Computed values

Calculations on (cyclopentadienyl)tris(dimethylamido)hafnium adsorbed on a full inhibitor layer of pivalic acid (bound by tBuCOOH + OH* → C5H9O2* + H2O; 3.3 per nm²), less one molecule per cell, on amorphous HfO$_{2}$ surface bearing 6.7 OH groups per nm² (1.19 nm² cell) with ωB97M-V//r2SCAN+rVV10 (remark: not checked against measurements; one patch of a glass that a learned potential made) yield a non-dissociative adsorption energy (negative if bound) of -1.26 eV.

With scalar-relativistic r2SCAN, we obtain for an isolated system of one neutral cesium atom and one neutral gold atom (lowest electronic state found, positive if the Au end is positive) a dipole at 0.9 Å internuclear separation of 0.98 D, a dipole at 1 Å internuclear separation of -2.22 D, a dipole at 1.1 Å internuclear separation of -3.95 D, a dipole at 1.2 Å internuclear separation of -4.81 D, a dipole at 1.3 Å internuclear separation of -5.24 D and a dipole at 1.4 Å internuclear separation of -5.47 D.

Calculations on a free-standing 1.71 nm thick (0001) film of Ru (space group P63/mmc) (8 atomic layers, with 7.9 H atoms/nm² adsorbed in an ordered layer on the top face, 300 K, current along [11-20]) with r2SCAN meta-GGA (remark: not checked against measurements) yield a width-normalized ballistic conductance of 30.3 G₀/nm, an area-normalized ballistic conductance of 1.38 ×10¹⁵ S/m², an area-normalized ballistic conductance relative to bulk of 0.945, a bulk-normalized conductivity (CRTA, same τ as bulk) of 0.746 and a fraction of the adsorbate-free film's ballistic conductance along the same lattice direction of 0.911.

Calculations on tetragonal-phase (P4mm) BaTiO$_{3}$(001) with RuO$_{2}$-terminated SrRuO$_{3}$(001) top and bottom contacts shorted together (13 cation planes thick, ending in BaO, cubic perovskite SrRuO3 strained to fit the film, abrupt single-domain model, planes counted from the interface that the polarization points away from) with r2SCAN+rVV10 (remark: not checked against measurements) yield an average atoms-in-molecules (AIM) charge per cation in cation layer 1 of 1.57 e, an average atoms-in-molecules (AIM) charge per cation in cation layer 2 of 2.30 e, an average atoms-in-molecules (AIM) charge per cation in cation layer 3 of 1.56 e, an average atoms-in-molecules (AIM) charge per cation in cation layer 4 of 2.31 e, an average atoms-in-molecules (AIM) charge per cation in cation layer 5 of 1.56 e and an average atoms-in-molecules (AIM) charge per cation in cation layer 6 of 2.31 e.

Calculations on a B–H defect pair (B$_{\mathrm{Mg}}$–H$_{\mathrm{i}}$) in rock-salt magnesium monoxide (charge +2, Cs symmetry, local vibrational mode: the 2nd highest of 7, mainly a stretch of O-B) with HSE06 at r2SCAN's lattice (remark: its lab check passed, but had no case like this) yield a harm. freq. of 1227 1/cm.

Calculations on a Cu interstitial defect in rhombohedral lead zirconate titanate 50/50 (Pb$_{2}$ZrTiO$_{6}$) (space group R3m, no. 160) with r2SCAN with HSE06 band edges (remark: a lower state may be missing) yield a zero-phonon transition energy for electron capture by the q = +2 defect of 2.01 eV, a reorganization energy for electron capture by the q = +2 defect of 1.06 eV, an average phonon energy ⟨ħω⟩ for electron trapping at a defect of charge +2 of 54 meV, a classical NMP barrier (e⁻ capture, initial charge state +2) of 0.21 eV and an emission bandwidth at room temperature for electron capture by a center of charge +2 of 0.64 eV.

Calculations on the gas-phase dissociative electron attachment e⁻ + Si(NEt2) → Si⁻ + NEt2 with B2GP-PLYP-D3(BJ)//ωB97X-D3(BJ) (remark: not checked against measurements) yield a thermodynamic threshold energy at 0 K of 2.64 eV.

With scalar-relativistic ωB97M-V, we obtain for an isolated system of one neutral lithium atom and one neutral cesium atom (lowest electronic state found, head-on collision, by centre-of-mass energy) (remark: not checked against measurements) a closest-approach distance at 1 eV of 2.261 Å, a closest-approach distance at 3 eV of 1.883 Å, a closest-approach distance at 10 eV of 1.486 Å, a closest-approach distance at 30 eV of 1.147 Å, a closest-approach distance at 100 eV of 0.802 Å and a closest-approach distance at 300 eV of 0.558 Å.

With r2SCAN+rVV10, we obtain for the reaction Si-C + H2 → Si-H + H-C of one molecule with one Si-C bond in amorphous SiOCN (hydrogen content 11 at.%, cell composition Si$_{40}$O$_{40}$N$_{18}$C$_{10}$H$_{14}$) (at one 1.98 Å bond picked for a low product, with the attacked Si bonded to 3 O and 1 C, and the leaving C to 2 H and 2 Si at angles of 101°, 102° and 140° to the bond, with the molecule beside it, before it reacts) (remark: the glass is a bond-switching model) a distance of the departing carbon atom from the attacked silicon atom of 1.98 Å, an internuclear distance r between the target silicon and the molecule's hydrogen atom that attacks it of 5.40 Å, a distance of the transferred hydrogen from the incoming molecule's attacking hydrogen of 0.75 Å and a distance d(C–H) between the leaving and transferred atoms of 3.72 Å.

Calculations on the reaction O-H* + Si(NCO)4 → O-Si(NCO)3* + HNCO on amorphous SiO$_{2}$ surface bearing 4.1 OH groups per nm² (1.45 nm² cell, gas at 10 Pa) with transition-state theory on r2SCAN+rVV10 (remark: not checked against measurements; one patch of a glass that a learned potential made; the slab has a lower form) yield an Arrhenius-form activation energy for release of the gaseous product from the surface at 250 °C of 0.49 eV, a log10 of the pre-exponential of the product desorption step in s⁻¹ at 250 °C of 16.8 and a log10 of the desorption rate constant of the gaseous product in s⁻¹ at 250 °C of 12.1.

With PBE0-D3(BJ)//ωB97X-D3(BJ), we obtain for the gas-phase ion-pair formation e⁻ + PO2Cl → PO2⁺ + Cl⁻ + e⁻ (remark: not checked against measurements) a thermodynamic threshold energy at 0 K of 10.88 eV.

With PBEsol ΔSCF on HSE06 geometries, we obtain for a Si atom (bonded to 4 O at 1.61 to 1.63 Å; 5.2 Å from the defect's centre; 1.4 Å into the amorphous SiO2 from the interface) at interstitial H (charge -1; 0.7 Å into the amorphous SiO2 from the interface) in a stack of SiO2 on Si0.75Ge0.25(001) strained to Si (remark: atoms' shifts narrowly missed their lab check; one small model of the interface; the alloy is an ordered stand-in; the frozen core made Si's shifts 12% too large in test molecules; includes this model's interface dipole) a ΔBE(Si 2p) vs. the interior average of defect-free Si$_{0.75}$Ge$_{0.25}$ of 3.16 eV, a Si 2p initial-state shift with respect to the average binding energy in the interior of the Si$_{0.75}$Ge$_{0.25}$ without the defect of 1.27 eV and a screening contribution to the Si 2p core-level shift, referenced to the average inside the Si$_{0.75}$Ge$_{0.25}$ without the defect of 1.89 eV.